{"formula": "BaCaC2O6", "sg": "P21/m, #11", "case": "substitutional P impurity at the O site (P_O) (site 4 of 4), substituted fraction x = 1/24", "xc": "HSE06 hybrid DFT", "calculated largest Eg near the Fermi energy [eV]": 2.656, "calculated gap between the highest occupied and lowest unoccupied levels [eV]": 2.144, "net spin magnetic moment per cell [μB]": 1, "largest local magnetic moment (spin contribution) [μB]": 0.231}